Computed values

La2Pd2PBiO2 (space group P4mm) (at 10 GPa) was studied in r2SCAN, where its change in volume equals -9.824 %.